Simulation summary

zirconium niobium germanide (ZrNbGe) in Pnma, no. 62, (101)-oriented surface | r²SCAN | surface formation energy: 2.09 J/m²
NiZnSi2O6 in C2/c, no. 15, (010)-oriented surface | r2SCAN+U | surface formation energy: 0.96 J/m²
C15 Pt2Ca in Fd-3m, no. 227, (311)-oriented surface | r2SCAN+rVV10 | surface formation energy: 1.68 J/m²
tin telluride (Sn2Te3) in Pnma, no. 62, (103)-oriented surface | r2SCAN+rVV10 (remark: perhaps lowered by a distortion) | surface formation energy: 0.47 J/m²
calcium nickel fluoride (CaNi2F6) in P-31m, no. 162, (10-11)-oriented surface | r²SCAN | surface formation energy: 0.65 J/m²
perovskite barium zirconium trisulfide in Pnma, no. 62, (101)-oriented surface | r2SCAN+rVV10 (remark: may be polar) | surface formation energy: 0.75 J/m²
PtSbTe in P213, (210) surface | r2SCAN+rVV10 | surface formation energy: 0.76 J/m²
neodymium copper telluride (Nd2CuTe4) in P2_1, no. 4, (11-1)-oriented surface | r²SCAN | surface formation energy: 0.43 J/m²
Sc-Mg-In compound ScMgIn in P6_3/mmc, no. 194, (10-10)-oriented surface | r²SCAN | surface formation energy: 1.15 J/m²
Zr2CuGe2 in C2/m, (001) surface | r²SCAN | surface formation energy: 1.55 J/m²
Hf-Ta-Ru compound Hf4TaRu5 in P4/mmm, no. 123, (110)-oriented surface | r²SCAN | surface formation energy: 2.36 J/m²
Rh-Pt compound Rh4Pt5 in I4/mmm, no. 139, (211)-oriented surface | r²SCAN | surface formation energy: 2.17 J/m²
tantalum rhodium germanide (TaRhGe) in Pnma, no. 62, (012)-oriented surface | r²SCAN | surface formation energy: 2.19 J/m²
scandium titanium nitride (ScTi2N) in Cmmm, no. 65, (110)-oriented surface | r²SCAN | surface formation energy: 1.99 J/m²
La-Mg-Al compound LaMg4Al2 in P4_2/mnm, no. 136, (201)-oriented surface | r²SCAN | surface formation energy: 0.91 J/m²
AgMg2AlS4 in I-42m, (102) surface | r2SCAN+rVV10 | surface formation energy: 0.77 J/m²